Within ωB97X-D3(BJ), the transition state of the gas-phase reaction HfCpCl3 + SiCl(OSiH3)3 → HfCl4 + Si(OSiH3)3(cyclo[CHCHCHCHCH]) (singlet path; second reactant: a molecular model of a chloride; surface modeled: silica) is found to have a Si-C distance (forming bond) of 2.15 Å and a Si-C Mayer bond order (forming bond) of 0.48.
Within DD-r2SCAN, Rh on In's site in bixbyite In2O3 [Ia-3] (in its lowest form at each charge) (remark: not checked against measurements) is found to have a transition level above valence band (+1/0) of 1.83 eV, a pressure coefficient of the transition level's height above the valence band (+1/0) of 0 meV/GPa and a pressure coefficient of the transition level's depth below the conduction band (+1/0) of 35 meV/GPa.
the reaction InBr3(C2H4)(g) + e⁻ → InBr2(C2H4)⁻(g) + Br(g) was studied in CCSD(T)//ωB97X-D3(BJ) (remark: not checked against measurements), where its thermochemical threshold energy at 0 K equals 0.15 eV.
the gas-phase dissociative ionization e⁻ + GaMe(OH)2 → GaMe(OH)⁺ + OH + 2 e⁻ was studied in CCSD(T)//ωB97X-D3(BJ) (remark: not checked against measurements), where its thermochemical threshold energy at 0 K equals 11.32 eV.
Within optB88-vdW//r2SCAN+rVV10, the reaction [C2H3O2]* + Ru(dmbd)(CO)3 → [C2H3O2]Ru(dmbd)(CO)2* + CO (Ru(dmbd)(CO)3 = tricarbonyl(2,3-dimethylbutadiene)ruthenium) at a full inhibitor layer of acetic acid (bound by AcOH + OH* → C2H3O2* + H2O; 3.4 per nm²) on amorphous SiO2 with 4.1 OH per 100 Å² of surface (supercell area of 1.45 nm²) (remark: not checked against measurements; an unconfirmed saddle; one patch of a glass that a learned potential made; the slab has a lower form) is found to have a transition-state energy (relative to the separated reactants) of 0.66 eV and an activation barrier (from the adsorbed state) of 1.62 eV.
an adlayer of dmap on Cu(111) (1.41 nm² cell, dmap: 1-dimethylamino-2-propoxide) was studied in RPBE//rev-vdW-DF2 (remark: not checked against measurements), where its mean formation energy per adsorbate (0.7 per nm², against CH4(g), H2O(g), NH3(g) and H2(g)) equals 6.32 eV, its mean formation energy per adsorbate (1.4 per nm², against CH4(g), H2O(g), NH3(g) and H2(g)) equals 6.44 eV, its mean formation energy per adsorbate (2.1 per nm², against CH4(g), H2O(g), NH3(g) and H2(g)) equals 6.63 eV, its mean formation energy per adsorbate (2.8 per nm², against CH4(g), H2O(g), NH3(g) and H2(g)) equals 6.72 eV, its mean formation energy per adsorbate (4.3 per nm², against CH4(g), H2O(g), NH3(g) and H2(g)) equals 7.16 eV and its mean formation energy per adsorbate (5.0 per nm², against CH4(g), H2O(g), NH3(g) and H2(g)) equals 7.64 eV.
Within r2SCAN+rVV10//rev-vdW-DF2, an orthorhombic Rh2Si(001) slab [Pnma] (outer planes as cut: Si/Rh/Rh/Si at depths of 0.0/0.3/1.3/1.6 Å, axes: 5.5 × 3.9 × 7.4 Å) (remark: not checked against measurements) is found to have a work function of 4.8 eV.
wurtzite AlN with a Sc cation site fraction of 50% and every dopant column along c fully occupied (fully relaxed Al24Sc24N48 supercell) was studied in DFT-r2SCAN (remark: the same calculation in r2SCAN+rVV10 missed its lab check; functionals disagree widely), where its electromechanical coupling kt² equals 35.0 %.
Within LAK on r2SCAN geometries, a Zn atom (neighbours O at 1.99, 2.00, 2.02, 2.26 and 2.35 Å; nearest metal Ga at 2.87 Å; 4.2 Å from the defect) at an O vacancy (charge +1; the missing O was bonded to 1 Ga and 2 Zn; nearest metals Ga at 1.5 Å, Zn at 2.1 Å, Zn at 2.2 Å, Ga at 2.9 Å and Ga at 3.2 Å) in amorphous Ga-Zn oxide (Ga:Zn = 1:1) (remark: not checked against measurements; a learned potential made the glass; the isotropic part lacks core polarization; this form is never the stable one in HSE06) is found to have an isotropic ⁶⁷Zn hyperfine coupling of 9.8 MHz, a principal ⁶⁷Zn hyperfine value (smallest in size) of 9.3 MHz, a principal ⁶⁷Zn hyperfine value (middle in size) of 9.6 MHz and a principal ⁶⁷Zn hyperfine value (largest in size) of 10.6 MHz.
Within LC-ωPBE-D3(BJ)/SMD//B3LYP-D4, the aqueous Si-Si cleavage reaction between HF and the Si(SiH3)2(OH)-SiH3 cluster model of silicon (2 added explicit waters, c(etchant) = 1 mol/L, associative path instead of the lowest path located) (remark: this method missed its lab check) is found to have a Gibbs energy barrier at 25 °C (largest rise from the reactants or any minimum reached first) of 126.4 kJ/mol.
a Si dangling bond (backed by two C and one N) near the interface of nitrided SiO2 on 4H-SiC(11-20) (0.6 Å into the 4H-SiC from interface 1, total charge +1, reaction: among the atoms of Si-H, a step that forms C-H) was studied in HISS (remark: one path at one site in one model; the end differs between HSE06 and r2SCAN; the same calculation in HSE06 missed its lab check), where its energy of the final state relative to the neutral passivated site alone and a hole at the valence edge of 4H-SiC equals 1.81 eV.
The (B_Ga + Zn_Ga) complex in wurtzite gallium nitride (charge -1, C1 symmetry, local vibrational mode: the 8th highest of 8, in a phonon gap) was studied in DFT-r2SCAN, where its share of the mode's kinetic energy (on an N 1.60 Å from the defect's B) equals 0.36, its share of the mode's kinetic energy (on the defect's B) equals 0.21, its share of the mode's kinetic energy (on an N 1.67 Å from the defect's B) equals 0.13, its share of the mode's kinetic energy (on an N 1.68 Å from the defect's B) equals 0.07, its share of the mode's kinetic energy (on an N 1.70 Å from the defect's B) equals 0.05 and its share of the mode's kinetic energy (on a nearby Zn) equals 0.03.